LDA gives AgCuIn2Te4 (I-42m) (+1% biaxial strain in the (001) plane) a strain energy Es of 0.953 meV atom⁻¹ and a mean biaxial stress (tension positive) of 0.492 GPa. MS2 gives vacancy-ordered double perovskite caesium hexachloroplumbate(IV) (No. 225) a calculated min. direct gap of 1.809 eV. MACE-MPA-0 (machine-learned potential) predicts that orthorhombic Al₂In₂N₂PAs (No. 25) (+2% (100) biaxial strain, out-of-plane dimension fixed) (remark: doubtful: it relaxed to a cell whose proportions differ from the given one's by over 8%) has a strain energy Es of 9.559 meV atom⁻¹ and a mean biaxial stress (tension positive) of 4.179 GPa. r2SCAN gives orthorhombic Nb₄Au (No. 69) a lattice constant a of 3.450 Å, a unit-cell edge length b of 4.405 Å, a c-axis lattice parameter of 23.41 Å, a calculated density of 10.62 g/cm^3, a mean distance to the closest neighbouring atom of 2.798 Å and a mean separation ⟨d⟩ between niobium and its 14 closest neighbors of 3.044 Å.